DFT results

Crystal & Space group & System & Functional & Remark & Smallest-magnitude principal value of the ⁶⁹Ga hyperfine tensor [MHz] & Gallium-69 hyperfine parameter along the principal axis of second-strongest coupling [MHz] & Gallium-69 hyperfine parameter along the principal axis of strongest coupling [MHz] \\
\hline
wurtzite GaN & P63mc & Ni in an interstitial position, charge +2, spin 1, about C3v symmetry, nucleus: Ga with 4 N at 1.93 to 2.01 Å, 3.93 Å from the atom with the most spin, mean of 3 alike & HSE06 hybrid DFT & the isotropic part lacks core polarization & 4.95 & 5.23 & 9.76 \\